DFT results

According to r2SCAN+rVV10, cubic SnAg₃ (Pm3̄m, no. 221) (remark: doubtful) has a density of states within about 0.4 eV of the Fermi level of 0.270 states/eV per atom.
According to DFT-LDA, tetragonal Ru₄Cu₄V (I4/mmm, no. 139) has a density of states within about 0.4 eV of the Fermi level of 0.908 states/eV per atom.
At the optB88-vdW level, neutral interstitial O (Oᵢ) in tetragonal Pd₂LaO₄ (I4₁/a, no. 88) (28-atom cell) shows a density of states within about 0.4 eV of the Fermi level of 0.543 states/eV per atom.
At the DFT (PBEsol) level, Ga substituting for Al (6-fold site) in Ti6Al7 (R-3m) (1 in 28) shows a density of states within about 0.4 eV of the Fermi level of 0.652 states/eV per atom.
At the mBEEF level, Ga substituting for Co (Ga_{Co}) (next to 9 Co and 3 Pd) in trigonal Pd₂Co₄Fe₂Mn (P3m1, no. 156) (25% Ga) shows a density of states within about 0.4 eV of the Fermi level of 0.665 states/eV per atom, a spin polarisation near the Fermi level of -44.83 %, a net spin moment of the cell of 15 μB and a largest spin moment on one atom of 3.354 μB.
At the HSE06 hybrid DFT level, a neutral vacancy on the Ag sublattice (V_{Ag}) (site 1 of 3) in orthorhombic Ag₃PdLa₄ (Pmm2, no. 25) (32-atom cell) shows a density of states within about 0.4 eV of the Fermi level of 0.801 states/eV per atom.
According to HISS, trigonal In₂Zr₈C₃N₃ (P3̄m1, no. 164) has a density of states within about 0.4 eV of the Fermi level of 0.202 states/eV per atom.
At the HSE06 hybrid DFT level, Nb substituting for Zr (Nb_{Zr}) (site 3 of 4) in tetragonal Zr₄HfCN₄ (I4mm, no. 107) (1 in 20) shows a density of states within about 0.4 eV of the Fermi level of 0.232 states/eV per atom.
At the rVV10 level, a neutral Ti antisite on the Mo site (Ti_{Mo}) (site 2 of 2) in orthorhombic NbMo₂TiSe₈ (Pmm2, no. 25) (24-atom cell) shows a density of states within about 0.4 eV of the Fermi level of 0.654 states/eV per atom.
According to r2SCAN meta-GGA, Mo substituting for W (Mo_{W}) in rhombohedral WTi₂Cr₂C₅ (R3̄m, no. 166) (1 in 4) has a density of states within about 0.4 eV of the Fermi level of 0.383 states/eV per atom, a spin polarisation near the Fermi level of 36.55 %, a net spin moment of the cell of 15.15 μB and a largest spin moment on one atom of 1.985 μB.
At the HSE06 hybrid DFT level, a neutral Sr vacancy in Sr3PtGa3Ge2 (P31m) (27-atom cell) shows a density of states within about 0.4 eV of the Fermi level of 0.293 states/eV per atom.
According to mBEEF, cubic Cu₃Ti₃O (Fd3̄m, no. 227) has a density of states within about 0.4 eV of the Fermi level of 0.863 states/eV per atom.